PBEsol ΔSCF on r2SCAN+rVV10 geometries run on a-SiO2 with OH coverage of 4.1 nm⁻², C atom (in C6H16HfN2; bonded to 2 H, N and C; one of 2 alike) of the adsorbed product of the step O-H* + O-Hf(NEtMe)3* → (O)2Hf(NEtMe)2* + HNEtMe (earlier: Hf(NEtMe)4 binds at O-H and loses NEtMe as HNEtMe), adsorbate coverage of 0.69 per nm² (remark: its lab check passed, but had no case like this; one small patch, and a learned potential made the glass; the surface is metastable, as it has a lower form; the product may have lower forms) finished: C 1s core ionization energy (relative to the vacuum level of the surface with no adsorbate, calibrated using one experimental peak) = 291.01 eV
RPBE ΔSCF on r2SCAN+rVV10 geometries run on Ir(111)-(2×2) with 0.25 ML of O in fcc sites, C atom (bonded to 2 H and 2 C; one of 2 alike) of intact adsorbed (1,3-cyclohexadiene)(methylcyclopentadienyl)iridium, adsorbate coverage of 0.98 per nm² (remark: its lab check passed, but had no case like this; the hole is probably overscreened in this small cell) finished: C 1s core-electron binding energy (CEBE) from E_F on a scale anchored to one measured line = 284.54 eV
RPBE ΔSCF on r2SCAN+rVV10 geometries run on Mo(110) with one threefold-site O atom per two top-layer Mo atoms (2×1 periodicity), C atom (in CH3; bonded to 3 H, and to 3 Mo of the surface) of reacted AlMe2Cl (split into CH3AlCl (on Mo and O) and CH3 (on Mo)), adsorbate coverage of 0.89 per nm² (remark: its lab check passed, but had no case like this; other products may be lower) finished: C 1s core-electron binding energy (CEBE) from E_F on a scale anchored to one measured line = 283.82 eV
r2SCAN ΔSCF on r2SCAN+rVV10 geometries run on Si(100)-p(2×2) (clean, buckled dimers), C atom (bonded to 3 H and Al, and to Si of the surface) of intact adsorbed AlHMe2, adsorbate coverage of 0.85 per nm² (remark: its lab check passed, but had no case like this; at best metastable, as a reacted form is lower) finished: C 1s core ionization energy (relative to the vacuum level of the surface with no adsorbate, calibrated using one experimental peak) = 290.28 eV
PBEsol ΔSCF on r2SCAN+rVV10 geometries run on bare Ru(0001), C atom (in C12H10Mo; bonded to H and 2 C, and to Ru of the surface) of reacted Mo(C6H6)2 (split into C12H10Mo (on Ru) and 2 × H (on Ru)), coverage 0.99 per nm² (remark: its lab check passed, but had no case like this; other products may be lower) finished: C 1s core-electron binding energy (CEBE) from E_F on a scale anchored to one measured line = 284.45 eV
r2SCAN ΔSCF on r2SCAN+rVV10 geometries run on clean surface of InGaZnO4 in the amorphous phase, C atom (in C6H15InN; bonded to 3 H and In) of reacted (3-dimethylaminopropyl)dimethylindium (split into C6H15InN (on O) and CH3 (on In)), adsorbate coverage of 0.86 per nm² (remark: its lab check passed, but had no case like this; one small patch, and a learned potential made the glass; other products may be lower) finished: C 1s core ionization energy (relative to the vacuum level of the surface with no adsorbate, calibrated using one experimental peak) = 289.63 eV
r2SCAN ΔSCF on r2SCAN+rVV10 geometries run on clean TiN(100) slab, C atom (bonded to 3 H and C) of intact adsorbed BuNH2, adsorbate coverage of 0.86 per nm² (remark: its lab check passed, but had no case like this; the hole is probably overscreened in this small cell) finished: C 1s core-electron binding energy (CEBE) from E_F on a scale anchored to one measured line = 286.33 eV
r2SCAN ΔSCF on r2SCAN+rVV10 geometries run on clean AlN(10-10) slab, C atom (bonded to 3 H and Al, and to Al of the surface) of intact adsorbed AlMe2Cl, adsorbate coverage of 1.08 per nm² (remark: its lab check passed, but had no case like this; at best metastable, as a reacted form is lower) finished: C 1s core ionization energy (relative to the vacuum level of the surface with no adsorbate, calibrated using one experimental peak) = 289.30 eV
RPBE ΔSCF on r2SCAN+rVV10 geometries run on clean NiAl(110) slab, C atom (bonded to O and Mo, and to Ni and Al of the surface; one of 2 alike) of intact adsorbed Mo(CO)6, adsorbate coverage of 1.08 per nm² (remark: its lab check passed, but had no case like this; at best metastable, as a reacted form is lower) finished: C 1s core-electron binding energy (CEBE) from E_F on a scale anchored to one measured line = 285.37 eV
r2SCAN ΔSCF on r2SCAN+rVV10 geometries run on bare CoSi2(111) slab whose topmost trilayer is Si–Co–Si, C atom (bonded to 2 F, and to Si and Co of the surface) of intact adsorbed CF2, adsorbate coverage of 0.91 per nm² (remark: its lab check passed, but had no case like this; at best metastable, as a reacted form is lower) finished: C 1s core-electron binding energy (CEBE) from E_F on a scale anchored to one measured line = 286.55 eV
RPBE ΔSCF on r2SCAN+rVV10 geometries run on bare (0001)-oriented cobalt surface, C atom (in C6H5S; bonded to H and 2 C, and to Co of the surface; C-C 1.43 to 1.44 Å, C-surface Co 2.32 Å; one of 2 alike) of reacted PhSH (split into C6H5S (on Co) and H (on Co)), adsorbate coverage of 1.19 per nm² (remark: its lab check passed, but had no case like this; other products may be lower) finished: C 1s core-electron binding energy (CEBE) from E_F on a scale anchored to one measured line = 284.64 eV
HSE06 ΔSCF on r2SCAN+rVV10 geometries run on F-terminated amorphous Al2O3 (7.2 F nm⁻²), C atom (in CH3; bonded to 3 H, and to Al of the surface) of reacted InMe3 (split into C2H6In (on F) and CH3 (on Al)), adsorbate coverage of 0.90 per nm² (remark: its lab check passed, but had no case like this; one small patch, and a learned potential made the glass; the surface is metastable, as it has a lower form; other products may be lower) finished: C 1s core ionization energy (relative to the vacuum level of the surface with no adsorbate, calibrated using one experimental peak) = 290.41 eV
HSE06 ΔSCF on r2SCAN+rVV10 geometries run on clean (0001) surface of β-Si3N4, C atom (bonded to 3 H, and to Si of the surface) of intact adsorbed InMe3, adsorbate coverage of 0.67 per nm² (remark: its lab check passed, but had no case like this; the surface is metastable, as it has a lower form; partly dissociated, with a bond stretched by over 18%; at best metastable, as a reacted form is lower) finished: C 1s core ionization energy (relative to the vacuum level of the surface with no adsorbate, calibrated using one experimental peak) = 289.71 eV
PBEsol ΔSCF on r2SCAN+rVV10 geometries run on amorphous HfO2 with 6.7 OH per nm², C atom (bonded to 3 H and N; one of 6 alike) of intact adsorbed ZrCp(NMe2)3, coverage 0.84 per nm² (remark: its lab check passed, but had no case like this; one small patch, and a learned potential made the glass; a bond of the surface opens) finished: C 1s core ionization energy (relative to the vacuum level of the surface with no adsorbate, calibrated using one experimental peak) = 290.00 eV
r2SCAN ΔSCF on r2SCAN+rVV10 geometries run on clean RuAl(110) slab, C atom (bonded to H, C and N, and to Ru of the surface) of intact adsorbed pyridine, adsorbate coverage of 1.00 per nm² (remark: its lab check passed, but had no case like this) finished: C 1s core-electron binding energy (CEBE) from E_F on a scale anchored to one measured line = 284.92 eV
PBEsol ΔSCF on r2SCAN+rVV10 geometries run on bare (111)-oriented rhodium surface, C atom (in C4H10AlO; bonded to H, O and 2 C) of reacted AlMe2(OiPr) (split into C4H10AlO (on Rh) and CH3 (on Rh)), adsorbate coverage of 1.01 per nm² (remark: its lab check passed, but had no case like this; other products may be lower) finished: C 1s core-electron binding energy (CEBE) from E_F on a scale anchored to one measured line = 286.14 eV
r2SCAN ΔSCF on r2SCAN+rVV10 geometries run on gaseous tetrakis(ethylmethylamido)tin (Sn(NEtMe)4), C atom (bonded to 2 H, N and C; one of 4 alike), single molecule in vacuum finished: binding energy E_b of the carbon 1s level with respect to the vacuum level on a scale anchored to one measured peak = 290.79 eV, ΔBE(C 1s) vs. gas-phase CH4 (reference C bonded to 4 H) = -0.05 eV, initial-state C 1s chemical shift referenced to C bonded to 4 H atoms in the free CH4 molecule = 1.09 eV, final-state relaxation contribution to the C 1s chemical shift from carbon bonded to 4 hydrogen atoms in the free CH4 molecule = -1.14 eV
RPBE ΔSCF on r2SCAN+rVV10 geometries run on bare (110)-oriented tungsten surface, C atom (bonded to 3 H and C) of intact adsorbed EtOH, adsorbate coverage of 0.88 per nm² (remark: its lab check passed, but had no case like this) finished: C 1s core-electron binding energy (CEBE) from E_F on a scale anchored to one measured line = 285.26 eV